First-principles data

When the band of the N-C stretch of CH3 bonded to N (mixed with the C-C stretch of CH3 bonded to C; the 2nd highest in wavenumber of 3 such; one mode per cell) at the reacting site after the step N-H* + Hf(NEtMe)4 → N-Hf(NEtMe)3* + HNEtMe on AlN(10-10) slab with a single H adsorbed on every top-layer N and a single NH2 on every top-layer Al (cell covering 0.9 square nanometres) is calculated with PBEsol (remark: not checked against measurements; the product may have lower forms), the IR intensity per cell with the field normal to the surface is 2.6 km/mol.